Calculated properties

With PBE, we obtain for ZrHfO4 [P-4m2] (+3.6% uniaxial strain along [110], other dimensions held) a calculated smallest direct gap of 4.017 eV.